Computed values

At the HSE06 ΔSCF on r2SCAN+rVV10 geometries level, a Ti atom (in I3Ti; bonded to 3 I, and to 2 O of the surface) of the adsorbed product of the step O-H* + TiI4 → O-TiI3* + HI on hydroxylated (001) face of anatase-phase TiO2 bearing 4.7 terminal OH groups per square nanometer (0.78 nm⁻² coverage) (remark: not checked against measurements; the real surface's full reconstruction is left out; the product may have lower forms; less sure for a transition metal in a compound) shows a core-level Ti 2p3/2 binding-energy shift (relative to Ti bonded to 4 I in gaseous titanium tetraiodide) of -0.70 eV.